Rb₂RuO₂Cl₄ (space group I4/mmm)
functional: r²SCAN
average ε_∞: 2.881
direction-averaged n(0): 1.697